Simulation summary

reaction Co(EtCp)* + H* → Co* + EtCpH* on Si-terminated CoSi2(111), EtCpH: 1-ethylcyclopentadiene by r2SCAN+rVV10//rev-vdW-DF2 (remark: this method puts whole depositions too far uphill) → energy of reaction with all species adsorbed separately 0.97 eV
reaction N2* → 2 N* on Al-terminated γ-TiAl(110) by RPBE//rev-vdW-DF2 (remark: not checked against measurements) → energy of reaction with all species adsorbed separately -2.77 eV
*CH3OH → *CH2OH + *H on Rh(111) predosed with chlorine to 6.0 atoms nm⁻², slab area 1.01 × 10⁻¹⁴ cm² per cell by r2SCAN+rVV10//rev-vdW-DF2 (remark: not checked against measurements; the slab's lower magnetic state isn't used) → energy of reaction with all species adsorbed separately 0.15 eV
HI* + O* -> OH* + I* step on the Ru(0001) slab by RPBE//rev-vdW-DF2 (remark: not checked against measurements) → energy of reaction with all species adsorbed separately -1.57 eV
reaction Mo(C6H6)* + O* → Mo(cyclo[CCHCHCHCHCH])* + OH* on Mo(110) by optB88-vdW//rev-vdW-DF2 (remark: this method puts whole depositions too far uphill) → energy of reaction with all species adsorbed separately 0.75 eV
phosphosilicate glass (PSG) with P:Si = 1:8 (Si32P4O74 model), reaction Si-O + HBr → Si-Br + H-O of one molecule with one Si-O bond, single reaction site picked for a low TS: breaking bond 1.63 Å, first shell of attacked Si 4 O, first shell of leaving O 2 Si, angle at leaving atom 126° by rev-vdW-DF2 on r2SCAN+rVV10 geometries (remark: the same calculation in r2SCAN+rVV10 missed its lab check on reaction energies; the glass is a bond-switching model; the attacked bond doesn't fully break) → ΔE_rxn (vs. free molecule + empty glass, negative = favourable) 0.37 eV
AlHF2(ads) → AlF2(ads) + H(ads) on the Ir(111) surface by rev-vdW-DF2 (remark: this method puts whole depositions too far uphill; a bond is so stretched that an adsorbate may be little more than its pieces) → energy of reaction with all species adsorbed separately 0.12 eV
α-cristobalite SiO2(101) surface with a single-silanol density of 4.9 nm⁻², reaction O-Hf(NEt2)3* → O-Hf(NEt2)(NEtCHMe)* + HNEt2 (hydrogen transfer between ligands; following O-H* + Hf(NEt2)4 → O-Hf(NEt2)3* + HNEt2; the grafted Hf is bonded to one O and one OH of the surface), slab model with a 1.63 nm² lateral cell by rev-vdW-DF2//r2SCAN+rVV10 (remark: not checked against measurements; other bonds change too) → reaction energy to the separated products 1.77 eV, E_rxn, adsorbed final state, no desorption 0.75 eV, ΔE_des of the gaseous product 1.02 eV